Calculations on the SiH2I2–MoSi2(110) adsorption system (tetragonal substrate, molybdenum/silicon surface termination) with detailed balance with unit sticking on r2SCAN+rVV10//rev-vdW-DF2 (remark: the same calculation in rev-vdW-DF2 missed its lab check on binding energies) yield a log₁₀ of the desorption rate coefficient in s⁻¹ at 200 °C of -12.1, a log₁₀ of the desorption rate coefficient in s⁻¹ at 300 °C of -7.0 and a log₁₀ of the desorption rate coefficient in s⁻¹ at 400 °C of -3.6. With detailed balance with unit sticking on rev-vdW-DF2, we obtain for AlBr on the mixed aluminum/scandium-terminated Al3Sc (111) surface (remark: this method missed its lab check on binding energies) a log₁₀ of the desorption rate coefficient in s⁻¹ at 200 °C of -5.0, a log₁₀ of the desorption rate coefficient in s⁻¹ at 300 °C of -1.3 and a log₁₀ of the desorption rate coefficient in s⁻¹ at 400 °C of 1.2. Calculations on acetylacetone (Hacac) adsorbed on the Ir(211) surface (Hacac: acetylacetone (enol)) with detailed balance with unit sticking on r2SCAN+rVV10//rev-vdW-DF2 (remark: the same calculation in rev-vdW-DF2 missed its lab check on binding energies) yield a log₁₀ of the desorption rate coefficient in s⁻¹ at 200 °C of -9.8, a log₁₀ of the desorption rate coefficient in s⁻¹ at 300 °C of -4.8 and a log₁₀ of the desorption rate coefficient in s⁻¹ at 400 °C of -1.4. With detailed balance with unit sticking on r2SCAN+rVV10//rev-vdW-DF2, we obtain for AlI3 adsorbed on Al/Ni-terminated NiAl(110) (remark: the same calculation in rev-vdW-DF2 missed its lab check on binding energies) a log₁₀ of the desorption rate coefficient in s⁻¹ at 200 °C of -5.9, a log₁₀ of the desorption rate coefficient in s⁻¹ at 300 °C of -2.0 and a log₁₀ of the desorption rate coefficient in s⁻¹ at 400 °C of 0.7. Calculations on SiI2 on the mixed cobalt/silicon-terminated CoSi2 (110) surface with detailed balance with unit sticking on rev-vdW-DF2 (remark: this method missed its lab check on binding energies; an adsorbate has partly split) yield a log₁₀ of the desorption rate coefficient in s⁻¹ at 200 °C of -10.4, a log₁₀ of the desorption rate coefficient in s⁻¹ at 300 °C of -5.7 and a log₁₀ of the desorption rate coefficient in s⁻¹ at 400 °C of -2.4. Calculations on Al(C2H5)2F on the mixed aluminum/iridium-terminated IrAl (110) surface with detailed balance with unit sticking on rev-vdW-DF2 (remark: this method missed its lab check on binding energies) yield a log₁₀ of the desorption rate coefficient in s⁻¹ at 200 °C of -3.8, a log₁₀ of the desorption rate coefficient in s⁻¹ at 300 °C of 0.2 and a log₁₀ of the desorption rate coefficient in s⁻¹ at 400 °C of 3.0. With detailed balance with unit sticking on optB88-vdW//rev-vdW-DF2, we obtain for Cu(iPr-amd) adsorbed on Al-terminated θ-CuAl2(001) (iPr-amd: N,N'-diisopropylacetamidinate) (remark: the same calculation in rev-vdW-DF2 missed its lab check on binding energies) a log₁₀ of the desorption rate coefficient in s⁻¹ at 200 °C of -26.2, a log₁₀ of the desorption rate coefficient in s⁻¹ at 300 °C of -18.2 and a log₁₀ of the desorption rate coefficient in s⁻¹ at 400 °C of -12.6. With detailed balance with unit sticking on optB88-vdW//rev-vdW-DF2, we obtain for HI/Mo(321) (remark: the same calculation in rev-vdW-DF2 missed its lab check on binding energies) a log₁₀ of the desorption rate coefficient in s⁻¹ at 200 °C of 5.3, a log₁₀ of the desorption rate coefficient in s⁻¹ at 300 °C of 7.0 and a log₁₀ of the desorption rate coefficient in s⁻¹ at 400 °C of 8.1. With detailed balance with unit sticking on r2SCAN+rVV10//rev-vdW-DF2, we obtain for Ru(acac)3 adsorbed on the Ru(10-15) surface (acac: acetylacetonate) (remark: the same calculation in rev-vdW-DF2 missed its lab check on binding energies) a log₁₀ of the desorption rate coefficient in s⁻¹ at 200 °C of -46.3, a log₁₀ of the desorption rate coefficient in s⁻¹ at 300 °C of -34.3 and a log₁₀ of the desorption rate coefficient in s⁻¹ at 400 °C of -25.9. With detailed balance with unit sticking on optB88-vdW//rev-vdW-DF2, we obtain for Nb(CH3)3Cl2 surface species on a NbSi2(10-12) slab with silicon termination (remark: the same calculation in rev-vdW-DF2 missed its lab check on binding energies) a log₁₀ of the desorption rate coefficient in s⁻¹ at 200 °C of 5.6, a log₁₀ of the desorption rate coefficient in s⁻¹ at 300 °C of 8.3 and a log₁₀ of the desorption rate coefficient in s⁻¹ at 400 °C of 10.2. Calculations on MoCl5 surface species on a Mo3Si(110) slab with silicon termination with detailed balance with unit sticking on rev-vdW-DF2 (remark: this method missed its lab check on binding energies) yield a log₁₀ of the desorption rate coefficient in s⁻¹ at 200 °C of -20.2, a log₁₀ of the desorption rate coefficient in s⁻¹ at 300 °C of -13.5 and a log₁₀ of the desorption rate coefficient in s⁻¹ at 400 °C of -8.8. With detailed balance with unit sticking on rev-vdW-DF2, we obtain for Rh(acac)(CO)2 adsorbed on Si-terminated MnP-type RhSi(011) (axes b < a < c) (acac: acetylacetonate) (remark: this method missed its lab check on binding energies) a log₁₀ of the desorption rate coefficient in s⁻¹ at 200 °C of -12.3, a log₁₀ of the desorption rate coefficient in s⁻¹ at 300 °C of -6.9 and a log₁₀ of the desorption rate coefficient in s⁻¹ at 400 °C of -3.2. With detailed balance with unit sticking on RPBE//rev-vdW-DF2, we obtain for Al(CH3)ClF surface species on an Al3Ti(110) slab with aluminum termination (remark: the same calculation in rev-vdW-DF2 missed its lab check on binding energies) a log₁₀ of the desorption rate coefficient in s⁻¹ at 200 °C of 6.8, a log₁₀ of the desorption rate coefficient in s⁻¹ at 300 °C of 8.6 and a log₁₀ of the desorption rate coefficient in s⁻¹ at 400 °C of 9.8. With detailed balance with unit sticking on optB88-vdW//rev-vdW-DF2, we obtain for SiH3Cl adsorption on Ni-terminated δ-Ni2Si(100), axes ordered b < a < c (remark: the same calculation in rev-vdW-DF2 missed its lab check on binding energies) a log₁₀ of the desorption rate coefficient in s⁻¹ at 200 °C of -1.0, a log₁₀ of the desorption rate coefficient in s⁻¹ at 300 °C of 2.1 and a log₁₀ of the desorption rate coefficient in s⁻¹ at 400 °C of 4.2. Calculations on SiI3N(C(CH3)(NCH3))(CH3) adsorbed on Ni/Si-terminated NiSi(111) with detailed balance with unit sticking on optB88-vdW//rev-vdW-DF2 (remark: the same calculation in rev-vdW-DF2 missed its lab check on binding energies; a lower, chelated state may have been missed; some starts fell apart, so it may be short-lived) yield a log₁₀ of the desorption rate coefficient in s⁻¹ at 200 °C of 6.9, a log₁₀ of the desorption rate coefficient in s⁻¹ at 300 °C of 9.3 and a log₁₀ of the desorption rate coefficient in s⁻¹ at 400 °C of 10.9. With detailed balance with unit sticking on optB88-vdW//rev-vdW-DF2, we obtain for HI surface species on a TaSi2(10-12) slab with silicon termination (remark: the same calculation in rev-vdW-DF2 missed its lab check on binding energies) a log₁₀ of the desorption rate coefficient in s⁻¹ at 200 °C of 10.9, a log₁₀ of the desorption rate coefficient in s⁻¹ at 300 °C of 11.5 and a log₁₀ of the desorption rate coefficient in s⁻¹ at 400 °C of 12.0. Calculations on CH3CH2I/Ni(111) with detailed balance with unit sticking on optB88-vdW//rev-vdW-DF2 (remark: the same calculation in rev-vdW-DF2 missed its lab check on binding energies) yield a log₁₀ of the desorption rate coefficient in s⁻¹ at 200 °C of 4.8, a log₁₀ of the desorption rate coefficient in s⁻¹ at 300 °C of 6.7 and a log₁₀ of the desorption rate coefficient in s⁻¹ at 400 °C of 8.0. With detailed balance with unit sticking on optB88-vdW//rev-vdW-DF2, we obtain for SiF2I2 adspecies on the Si-terminated (011) surface of PtSi (cell axes b < a < c) (remark: the same calculation in rev-vdW-DF2 missed its lab check on binding energies) a log₁₀ of the desorption rate coefficient in s⁻¹ at 200 °C of 11.2, a log₁₀ of the desorption rate coefficient in s⁻¹ at 300 °C of 12.1 and a log₁₀ of the desorption rate coefficient in s⁻¹ at 400 °C of 12.8. With detailed balance with unit sticking on r2SCAN+rVV10//rev-vdW-DF2, we obtain for SiH3OH adsorbate on Ru/Si-terminated RuSi(110) in the CsCl structure (remark: the same calculation in rev-vdW-DF2 missed its lab check on binding energies) a log₁₀ of the desorption rate coefficient in s⁻¹ at 200 °C of -3.8, a log₁₀ of the desorption rate coefficient in s⁻¹ at 300 °C of -0.2 and a log₁₀ of the desorption rate coefficient in s⁻¹ at 400 °C of 2.3. With detailed balance with unit sticking on rev-vdW-DF2, we obtain for SiF2 adspecies on the Si-terminated (011) surface of IrSi (cell axes b < a < c) (remark: this method missed its lab check on binding energies) a log₁₀ of the desorption rate coefficient in s⁻¹ at 200 °C of -12.0, a log₁₀ of the desorption rate coefficient in s⁻¹ at 300 °C of -7.0 and a log₁₀ of the desorption rate coefficient in s⁻¹ at 400 °C of -3.4. Calculations on AlH2(Me-amd) on Rh(111) (Me-amd: N,N'-dimethylacetamidinate) with detailed balance with unit sticking on r2SCAN+rVV10//rev-vdW-DF2 (remark: the same calculation in rev-vdW-DF2 missed its lab check on binding energies; a bond is so stretched that an adsorbate may be little more than its pieces; some starts fell apart, so it may be short-lived; the slab's lower magnetic state isn't used) yield a log₁₀ of the desorption rate coefficient in s⁻¹ at 200 °C of -26.9, a log₁₀ of the desorption rate coefficient in s⁻¹ at 300 °C of -19.3 and a log₁₀ of the desorption rate coefficient in s⁻¹ at 400 °C of -14.0. Calculations on EtCpH(ads) on Co(0001) (EtCpH: 1-ethylcyclopentadiene) with detailed balance with unit sticking on rev-vdW-DF2 (remark: this method missed its lab check on binding energies) yield a log₁₀ of the desorption rate coefficient in s⁻¹ at 200 °C of -0.2, a log₁₀ of the desorption rate coefficient in s⁻¹ at 300 °C of 3.0 and a log₁₀ of the desorption rate coefficient in s⁻¹ at 400 °C of 5.3. With detailed balance with unit sticking on optB88-vdW//rev-vdW-DF2, we obtain for SiH3N(CH3)2 surface species on a Mo5Si3(110) slab with silicon termination (remark: the same calculation in rev-vdW-DF2 missed its lab check on binding energies; some starts fell apart, so it may be short-lived) a log₁₀ of the desorption rate coefficient in s⁻¹ at 200 °C of 2.9, a log₁₀ of the desorption rate coefficient in s⁻¹ at 300 °C of 5.4 and a log₁₀ of the desorption rate coefficient in s⁻¹ at 400 °C of 7.1. Calculations on SiI4 on Si-terminated TiSi(210) (b < c < a setting) with detailed balance with unit sticking on rev-vdW-DF2 (remark: this method missed its lab check on binding energies; an adsorbate has partly split; some starts fell apart, so it may be short-lived) yield a log₁₀ of the desorption rate coefficient in s⁻¹ at 200 °C of -14.2, a log₁₀ of the desorption rate coefficient in s⁻¹ at 300 °C of -9.0 and a log₁₀ of the desorption rate coefficient in s⁻¹ at 400 °C of -5.3.